First-principles data

We ran PBEsol on rescaled r2SCAN geometries on the substitutional Al-Ti pair (both on Cu sites) in copper in Fm-3m (108-site cell, d_pair = 2.72 Å, site-to-site distance 2.53 Å, 4 host neighbors in common) (remark: the same calculation in r2SCAN missed its lab check on indium's pairs in Cu and Ag) and found that its E_bind (> 0 attractive, < 0 repulsive) is -0.146 eV.